V$_{8}$LiO$_{12}$ (Cc) was studied in r2SCAN+U, where its largest atomic moment equals 1.86 μB, its magnetisation equals 0.00 T and its lead of parallel spins over the best other order equals -24 meV per magnetic atom. Within r2SCAN, BaCr2SnS5 (C2/m) is found to have a largest atomic moment of 2.73 μB, a magnetisation of 0.00 T and a lead of parallel spins over the best other order of -2 meV per magnetic atom.